DFT results

When monoclinic K1 La1 Se4 Si1 (P2₁, No. 4) is calculated with r²SCAN and r²SCAN+rVV10, the refractive index for light polarized at θ = 3° from z and φ = 0° from x is 2.063, the refractive index for polarisation parallel to the b-axis is 2.319 and the refractive index for light polarized at θ = 87° from z and φ = 180° from x is 2.352. When hexagonal Ba3 O26 Si4 Ta6 (P6̄2m, No. 189) is calculated with DFT (r2SCAN), the ordinary index of refraction no (E ⊥ c) is 1.909 and the refractive index nc (E ∥ c) is 2.048. When rhombohedral Ga7 S10 (R32, No. 155) is calculated with DFT (r2SCAN), the ordinary index of refraction no (E ⊥ c) is 2.253 and the refractive index nc (E ∥ c) is 2.353. We ran DFT (r2SCAN) on orthorhombic Ga1 N1 O1 Zn1 (Pca2₁, No. 29) and found that its index of refraction for a-polarized light is 2.202, its refractive index for polarisation parallel to the b-axis is 2.168 and its refractive index nc (E ∥ c) is 2.226. When Zr2FePdBi2 (I-42d) is calculated with DFT (r2SCAN), the ordinary index of refraction no (E ⊥ c) is 4.537 and the refractive index nc (E ∥ c) is 4.550. When monoclinic Cd1 Te3 Zn2 (Cc, No. 9) is calculated with DFT (r2SCAN), the refractive index for light polarized at θ = 29° from z and φ = 180° from x is 2.777, the refractive index for polarisation parallel to the b-axis is 2.790 and the refractive index for light polarized at θ = 61° from z and φ = 0° from x is 2.790. We ran DFT (r2SCAN) on tetragonal Ga2 Ge1 N4 Zn1 (I4̄2m, No. 121) and found that its ordinary index of refraction no (E ⊥ c) is 2.357 and its refractive index nc (E ∥ c) is 2.363. When orthorhombic Ge1 Se2 Sn1 (Pmc2₁, No. 26) is calculated with r²SCAN and r²SCAN+rVV10, the index of refraction for a-polarized light is 3.868, the refractive index for polarisation parallel to the b-axis is 3.663 and the refractive index nc (E ∥ c) is 3.773.